Computed values

Crystal & Space group & Theory & Bulk modulus B$_{0}$ [GPa] & experimental value \\
\hline
Na$_{2}$HP$_{3}$O$_{9}$ & P-1, No. 2 & r2SCAN & 33 & - \\
FePt$_{9}$Zn$_{2}$ & P4/mmm, No. 123 & r2SCAN & 240 & - \\
AgRuF$_{5}$ & C2/c, No. 15 & r2SCAN & 24 & - \\
HoPt$_{4}$In & F-43m, No. 216 & r2SCAN & 182 & - \\
Ni$_{2}$CuZn & P4/mmm, No. 123 & r2SCAN & 182 & - \\
Ca$_{3}$Co$_{4}$Sn$_{13}$ & Pm-3n, No. 223 & r2SCAN & 76 & - \\
Sc$_{4}$RhGa$_{12}$ & Im-3m, No. 229 & r2SCAN & 97 & - \\
Ce$_{2}$Co$_{3}$Si$_{5}$ & Ibam, No. 72 & r2SCAN & 145 & - \\
ScCuAl & Imma, No. 74 & r2SCAN & 106 & - \\
rhodochrosite (manganese carbonate) & R-3c, No. 167 & r2SCAN+U & 110 & bulk modulus = 107 GPa \\
Ca$_{2}$AuP$_{2}$ & C2/m, No. 12 & r2SCAN & 67 & - \\
La$_{2}$Ir$_{3}$CuAl$_{4}$ & P-4m2, No. 115 & r2SCAN & 124 & - \\
Sc$_{2}$PdAl & P4/mmm, No. 123 & r2SCAN & 98 & - \\
Mg$_{4}$V$_{2}$O$_{9}$ & P-3c1, No. 165 & r2SCAN & 169 & - \\
NbSi & Pnma & r2SCAN & 197 & - \\
Co$_{3}$Ge & Fm-3m, No. 225 & r2SCAN & 199 & - \\